DFT results

1. triclinic Al16Ba7CdO32 (P1, triclinic): r2SCAN0 theoretical energy band gap 6.07 eV
2. LiCuGa2Te4 (I-4): HSE06+D3 theoretical energy band gap 1.94 eV